atomic H adsorbed on Al/Sc-terminated Al3Sc(111) precovered with 13.8 Al per nm², 1.16 nm² surface supercell by rev-vdW-DF2 -> nearest surface Al distance from adsorbate H 1.89 Å